Computed values

Formula	Space group	Case	Theory	Remark	Result
GaF3(01-12) at its sixfold site	-	reaction Ga* + 3 F* + 3 CH3OH(g) → Ga vacancy + Ga(OCH3)3(g) + 3 HF(g) at a top Ga atom (originally bonded to 6 F), 2.01 nm² cell	RPBE//r²SCAN+rVV10	r2SCAN+rVV10 missed its lab check on which materials etch	overall reaction energy per atom removed 3.04 eV
decomposition of surface-bound C$_{2}$H$_{6}$ to surface-bound C$_{2}$H$_{5}$ and hydrogen adatom on Ir(100)	-	-	harmonic transition-state theory on RPBE//rev-vdW-DF2	the reactant is unbound in this method, so this means little	log10 of the forward rate constant in s⁻¹ at 200 °C 7.1; log10 of the forward rate constant in s⁻¹ at 300 °C 7.9; log10 of the forward rate constant in s⁻¹ at 400 °C 8.4
decomposition of Co(CO)$_{4}$* to Co(CO)$_{3}$* + CO* on N(CH$_{3}$)$_{2}$-covered Co/Si-terminated CoSi(100) at 2.6 N(CH$_{3}$)$_{2}$/nm²	-	surface cell area 1.17 nm²	rev-vdW-DF2	the barrier may be too high, as the path starts above the reactants' lowest state; the saddle is mainly another motion than the bond's breaking	length of the breaking Co-C bond in the transition state 1.82 Å; abs(ν$_{imag}$) at the TS, rigid slab 91 1/cm; net Bader charge of the adsorbate at the transition state -0.86 e; ZPVE correction to the forward barrier height -0.03 eV
corundum (Al$_{2}$O$_{3}$)	-	lanthanum–zinc complex (La$_\text{Al}$–Zn$_\text{Al}$), lowest-energy configuration for each charge state	HSE06	not checked against measurements	minimum eigenvalue of the elastic dipole tensor P(q = -1), electron chemical potential at the VBM (positive for a defect that expands the host) 18.9 eV; middle eigenvalue of the elastic dipole tensor, charge state -1, E$_{F}$ at the valence band maximum (positive for lattice expansion) 45.0 eV; P$_{1}$ in the -1 charge state for E$_{F}$ = E$_{v}$ (elastic dipole principal values ordered P$_{1}$ ≥ P$_{2}$ ≥ P$_{3}$, positive for dilatation of the crystal) 48.7 eV
ceria (CeO2)	Fm-3m	Sc on Ce's site, net spin 2 μB at charge +1 and 1 μB at charge 0	DD-r²SCAN	the same atoms are lower as another defect; the carrier changes its orbital on the way; from an extrapolated curve; such barriers missed their lab check, and real ones can be far lower	classical electron trapping barrier from configuration-coordinate potential energy curves, defect charge +1 before capture 0.41 eV; Marcus-theory energy barrier to electron capture, initial charge +1 0.59 eV; classical barrier for hole capture at charge state 0 (configuration-coordinate diagram) 0.00 eV; non-radiative hole-capture barrier by Marcus theory, starting from charge state 0 0.02 eV
Si$_{2}$Ta	P6$_{2}$22, no. 180	free-standing 1 nm diameter [0001] nanowire, 36 atoms/cell, cell formula Ta$_{12}$Si$_{24}$, 300 K, I ∥ wire axis	PBEsol on rescaled r²SCAN geometries	not checked against measurements; partly reconstructed from the ideal cut	conductance in the ballistic limit 1.79 G₀; specific ballistic conductance G$_{b}$/A 0.176 ×10¹⁵ S/m²; ballistic conductance per unit area normalised by its bulk value 0.512; (σ/τ)/(σ/τ)_bulk at equal constant τ 0.151
a-InZnO (In:Zn = 1:3)	-	O atom (bonded to 2 In and 2 Zn; 3.10 Å from the defect) at interstitial H (charge +1; as a hydroxyl; nearest metals Zn at 2.3 Å, Zn at 2.5 Å, In at 2.8 Å, In at 2.8 Å and In at 3.0 Å)	r2SCAN	such values missed their lab check; a learned potential made the glass; includes a lasting rearrangement of the glass	¹⁷O QCC (C_Q) 3.41 MHz; η (EFG) 0.42
the gas-phase protolysis TaCl5 + PH3 → Ta(PH2)Cl4 + HCl	-	-	transition-state theory with Eckart tunneling on ωB97M-V//ωB97X-D3(BJ)	this method missed its lab check on rates	log10 k at 100 °C (high-pressure limit, k in cm³ molecule⁻¹ s⁻¹) -27.0; log10 k at 200 °C (high-pressure limit, k in cm³ molecule⁻¹ s⁻¹) -24.1; log10 k at 300 °C (high-pressure limit, k in cm³ molecule⁻¹ s⁻¹) -22.1; log10 k at 400 °C (high-pressure limit, k in cm³ molecule⁻¹ s⁻¹) -20.7
product complex in the RuCl(CO)3 + SiCl4 abstraction channel of the gas-phase RuCl2(CO)3 + SiCl3 reaction	-	spin multiplicity 2	PW6B95-D3(BJ)//ωB97X-D3(BJ)	not checked against measurements	298 K enthalpy referenced to the isolated reactants -187.9 kJ/mol
Ni$_{2}$Si	Pnma, no. 62	dissolved Re, Δμ$_{i}$ ≤ 0 and vacancy E$_{f}$ ≥ 0 as the only bounds on the rich limits, no limits from other compounds	r2SCAN	this method missed its lab check	equilibrium activation energy for diffusion by the Ni vacancy mechanism, relative to its most stable site (Ni-rich limit) 2.84 eV; activation energy for Ni-vacancy-mediated diffusion at equilibrium under Si-rich conditions, referenced to the most stable site 2.05 eV
a-InGaO (In:Ga = 1:2)	-	O atom (bonded to 1 In and 2 Ga; 3.09 Å from the defect) at an O vacancy with two H 3.5 and 4.1 Å away (charge 0; as two H on metals; the missing O was bonded to 1 In and 2 Ga; the metals nearest to the vacant site are Ga at 2.0 Å, In at 2.0 Å, Ga at 2.3 Å, In at 3.0 Å and In at 3.5 Å)	r2SCAN	not checked against measurements; a learned potential made the glass; with the core hole its sign may differ	initial-state ΔBE(O 1s) vs. the O mean in the defect-free film 0.02 eV; initial-state O 1s core-level shift (CLS) from the same atom's binding energy in the pristine structure -0.15 eV
a-InGaO (In:Ga = 1:5)	-	Ga atom (with a share of the trapped electrons; neighbours O at 1.93, 1.98 and 1.98 Å; nearest metal In at 2.66 Å; 1.83 Å from the defect) at an O vacancy (charge 0; the missing O was bonded to 1 In and 2 Ga; nearest metals In at 1.8 Å, Ga at 1.8 Å, Ga at 3.0 Å, Ga at 3.1 Å and Ga at 3.5 Å)	LAK on r²SCAN geometries	such values missed their lab check; a learned potential made the glass; the sign means little, as η is near 1	⁷¹Ga quadrupole coupling constant (C_Q) -24.6 MHz; η (EFG) 0.99
α-cristobalite SiO$_{2}$(101) with 4.9 single Si-OH groups per nm²	-	reaction O-Mn(iPr-amd)* + H2S → O-Mn(SH)* + HiPr-amd (co-reactant's ligand exchange; following O-H* + Mn(iPr-amd)2 → O-Mn(iPr-amd)* + HiPr-amd; the grafted Mn is bonded to one O and one OH of the surface; iPr-amd = N,N'-diisopropylacetamidinato), 1.63 nm² surface cell	transition-state theory on rev-vdW-DF2//r²SCAN+rVV10	r2SCAN+rVV10 missed its lab check on barriers; a barrierless path may exist; a lower path may exist; the products lie above the transition state	common logarithm of the rate constant in s⁻¹ for the adsorbed reactant to cross the barrier at 300 °C 10.6; common logarithm of the rate constant in s⁻¹ for the adsorbed reactant to cross the barrier at 400 °C 10.9
reaction SiH2I2* → SiH2I* + I* on Si-terminated MnP-type RhSi(011) (axes b < a < c) precovered with 4.4 PF3 per nm²	-	surface cell area 1.58 nm²	harmonic transition-state theory on RPBE//rev-vdW-DF2	the reactant is unbound in this method, so this means little	log10 of the forward rate constant in s⁻¹ at 200 °C -12.8; log10 of the forward rate constant in s⁻¹ at 300 °C -8.4; log10 of the forward rate constant in s⁻¹ at 400 °C -5.4
additional gold atom in the amorphous Ni$_{60}$Nb$_{40}$ matrix	-	optimized from starting points in the largest free-volume pockets, avg. over sites	r2SCAN	a learned potential made the glass	net atomic charge of Au at its resting site from Bader analysis -1.07 e; Bader volume of Au at rest 18.9 Å3; magnetic moment of Au at rest 0 Bohr magnetons; shortest Au–X distance (X = any atom), relaxed geometry 2.48 Å
AsGa	F$\bar{4}$3m, no. 216	Si on As's site at the As core of the perfect 60° dislocation, Burgers vector 1/2⟨110⟩, line along ⟨110⟩, glide plane (111), core structure: glide set, with a 5/7 ring and a single period, one defect per 16.0 Å of line	HSE06 on r²SCAN geometries	not checked against measurements; includes the potential of a charged line, which depends on the cell	core-site defect level (+1/-1) above bulk E$_{v}$ 0.95 eV
β-Ga$_{2}$O$_{3}$	-	sodium replacing gallium, gallium site having 6 oxygen neighbours, mean distance 2.00 Å, excess of spin-up over spin-down worth 1 μB at charge +1 and 0 μB at charge 0	r2SCAN	the spin is unsure; the host also self-traps holes; such barriers missed their lab check, and real ones can be far lower	classical barrier for hole capture at charge state 0 (configuration-coordinate diagram) 0.06 eV
sinoite (N$_{2}$OSi$_{2}$)	-	bismuth replacing silicon, charge -2, spin 1/2, about C1 symmetry, nucleus: Si with 1 O at 1.63 Å and 3 N at 1.64 to 1.79 Å, 2.95 Å from the atom with the most spin	PBEsol on HSE06 geometries	this charge is never the stable one	N↑ − N↓ in the atom's Voronoi cell 0.010 electrons
formation of IrH(O)(PF$_{3}$)$_{3}$ and N$_{2}$ from IrH(PF$_{3}$)$_{3}$ and N$_{2}$O by gas-phase O-atom transfer	-	-	r²SCAN-D4//ωB97X-D3(BJ)	the same calculation in ωB97M-V missed its lab check on activation energies; strong spin-orbit coupling is left out; a far lower saddle may exist	enthalpy of the activated complex at 298 K relative to the separated-reactant asymptote (triplet route, elementary step 1 of 2) 204.6 kJ/mol
cubic In$_{2}$O$_{3}$	-	hafnium–nitrogen complex (Hf$_\text{In}$–N$_\text{O}$), lowest-energy configuration for each charge state	DD-r²SCAN	the pair may not be bound; not checked against measurements	minimum eigenvalue of the elastic dipole tensor P(q = +2), electron chemical potential at the VBM (positive for a defect that expands the host) -0.3 eV; middle eigenvalue of the elastic dipole tensor, charge state +2, E$_{F}$ at the valence band maximum (positive for lattice expansion) 4.5 eV; P$_{1}$ in the +2 charge state for E$_{F}$ = E$_{v}$ (elastic dipole principal values ordered P$_{1}$ ≥ P$_{2}$ ≥ P$_{3}$, positive for dilatation of the crystal) 8.8 eV
Si	Fd$\bar{3}$m, no. 227	interstitial Cl at the perfect 60° dislocation, Burgers vector 1/2⟨110⟩, line along ⟨110⟩, glide plane (111), core structure: glide set, with a 5/7 ring and its core atoms paired along the line, one defect per 15.4 Å of line	HSE06 on r²SCAN geometries	the same calculation in r2SCAN missed its lab check	segregation energy to the dislocation with E$_{F}$ at VBM + 0.23 eV, sign chosen so that positive means attraction 2.45 eV; segregation energy to the dislocation with E$_{F}$ at VBM + 0.73 eV, sign chosen so that positive means attraction 2.45 eV
gas-phase protolysis Mo(CH2CHCH2)Cp(CO)2 + HN(CH3)2 → Mo(N(CH3)2)Cp(CO)2 + CH3CHCH2	-	-	ωB97M-V//ωB97X-D3(BJ)	this method missed its lab check on transition metals' reaction enthalpies	ΔH of reaction at 298 K 43.6 kJ/mol; Gibbs free energy change for the reaction at 100 °C and 1 bar 37.1 kJ/mol; Gibbs free energy change for the reaction at 200 °C and 1 bar 35.6 kJ/mol; Gibbs free energy change for the reaction at 300 °C and 1 bar 34.1 kJ/mol; Gibbs free energy change for the reaction at 400 °C and 1 bar 32.6 kJ/mol
unsupported (100) nanosheet comprising 6 cationic layers of orthorhombic Pca21-HfO$_{2}$	-	Ba-doped in the outermost cation plane, 1 Hf replaced and 1 O removed per 1×2 cell of 51 Å², no adsorbates, polar axis c	LDA on r²SCAN+rVV10 geometries	not checked against measurements; the doped film is only metastable	solution energy per Ba, taking up rock-salt BaO and giving off monoclinic HfO$_{2}$ -1.577 eV per Ba; Δ(E$_{vac}$,near − E$_{vac}$,far) on doping (faces near to and far from the dopants) -1.87 eV
single In adatom on bare CoSi2(111), ending in a Si-Co-Si trilayer	-	-	rev-vdW-DF2	the same calculation in r2SCAN+rVV10 missed its lab check on metal adatoms	adatom binding energy relative to the free atom (negative = bound) -3.117 eV
ordered Ga$_{0.5}$Al$_{0.5}$Sb	P$\bar{4}$m2, no. 115	cobalt replacing gallium, ordered phase of the alloy	HSE06	this method missed its lab check	max. stable charge state q 0.00 e; lowest stable charge state q -1 e
clean Ge(100)-p(2×2) surface with asymmetric dimers	-	C atom (bonded to 3 H and Si; one of 3 alike) of intact adsorbed SiMe3(OMe), adsorbed at a surface density of 0.78 × 10¹⁴ per cm²	PBEsol ΔSCF on r²SCAN+rVV10 geometries	not checked against measurements	C 1s core-level shift vs. C bonded to 3 H and Si in gas-phase SiMe3(OMe) -0.56 eV
O interstitial defect near the Al$_{2}$SiO$_{5}$–GaN(0001) interface	-	0.4 Å into the amorphous Al2SiO5 from interface 2, the N face, (000-1), of GaN against Al2SiO5, bonded to 1 H + 1 N at charge 0, bonded to 2 Al at charge -2	r2SCAN	one site in one model; shallow levels aren't counted; includes a wider rearrangement of the stack; the defect moves or rebonds away from this site	energetically favoured charge state with E$_{F}$ at the top of the GaN valence band 0.00 e; charge state with the lowest formation energy for E$_{F}$ at the CBM of GaN -2 e
(Sr, Nb)-codoped t-ZrO$_{2}$ (P42/nmc) with dopants on 6.25% and 12.5% of cation sites, respectively	-	σ = 0, single SQS configuration, Zr$_{26}$Nb$_{4}$Sr$_{2}$O$_{64}$	PBEsol	the same calculation in r2SCAN+rVV10 missed its lab check; the tetragonal cell is distorted, and is tetragonal only on average	energy relative to the polar orthorhombic Pca2_1 phase 5.9 meV per formula unit
a-GaZnO (Ga:Zn = 5:1)	-	Ga atom (neighbours O at 1.75, 1.81, 1.96 and 2.07 Å; nearest metal Ga at 3.02 Å; 2.22 Å from the defect) at an O vacancy (charge +2; the missing O was bonded to 2 Ga and 2 Zn; nearest metals Ga at 2.2 Å, Ga at 2.4 Å, Zn at 2.5 Å, Zn at 2.8 Å and Ga at 3.4 Å)	r2SCAN	not checked against measurements; a learned potential made the glass; without the cell's charged background, about 0.2 eV higher per unit of positive charge; with the core hole its sign may differ	initial-state ΔBE(Ga 1s) vs. the Ga mean in the defect-free film 0.83 eV; initial-state Ga 1s core-level shift (CLS) from the same atom's binding energy in the pristine structure 1.25 eV
4H-SiC(11$\bar{2}$0) passivated with hydrogen except at the sites involved	-	reaction GeH4(g) → GeH3* + H* (dissociative adsorption; GeH3 goes to the C atom and H to the Si atom) at two bonded surface atoms (bare Si and bare C), 1.07 nm² supercell	HSE06-D3(BJ)//r²SCAN+rVV10	its k-points omit Γ, so the gap may be too wide	calculated thin-slab band gap including surface states before the reaction 2.69 eV; top of the slab's occupied states referenced to vacuum before the step -5.43 eV; energy of the slab's lowest unoccupied state relative to the vacuum level before reaction -2.74 eV; calculated electronic gap of the thin slab model with its surface states in the TS structure 2.67 eV; calculated electronic gap of the thin slab model with its surface states after reaction and before any product desorbs 4.54 eV
rutile O$_{2}$Sn	-	gallium–niobium complex (Ga$_\text{Sn}$–Nb$_\text{Sn}$), lowest-energy configuration for each charge state	HSEsol	not checked against measurements	defect relaxation volume for q = 0 -6.5 Å3; formation energy sensitivity to equibiaxial tensile strain in the (001) plane for the defect with charge 0, ∂E$_{form}$/∂ε 74 meV/%; dE_f/dε (uniaxial stress ∥ [100], tensile ε > 0, q = 0) 15 meV/%
amorphous InGaZnO_x (In/Ga/Zn molar ratio 2/1/3)	-	H atom (neighbours Zn at 1.62 Å (which has 3 O), In at 1.89 Å (5 O); nearest O at 2.24 and 2.34 Å) at interstitial H (charge -1; as H on metal; nearest metals Zn at 1.6 Å, In at 1.9 Å, Zn at 2.4 Å, Zn at 2.5 Å and Ga at 2.9 Å)	LAK on r²SCAN geometries	such values missed their lab check, which had only other elements; a learned potential made the glass; usually not the lowest form at this charge	electric quadrupole coupling constant C_Q of the ²H nucleus 0.051 MHz; η (EFG) 0.70